Calculated properties

Compound & System & Functional & Remark & Bader atomic charge Q of the attacked germanium centre [e] & Bader charge on the leaving Se atom [e] & Bader charge of the oxygen from the molecule [e] & AIM charge on the hydrogen atom being transferred [e] \\
\hline
amorphous GeSe & reaction Ge-Se + CH3OH → Ge-OCH3 + H-Se of one molecule with one Ge-Se bond, at one 2.58 Å bond picked as typical, with the attacked Ge bonded to 2 Se and 1 Ge, and the leaving Se to 3 Ge at angles of 92° and 93° to the bond, with the molecule beside it, before it reacts & r2SCAN+rVV10 & a learned potential made the glass & 0.57 & -0.64 & -1.20 & 0.60 \\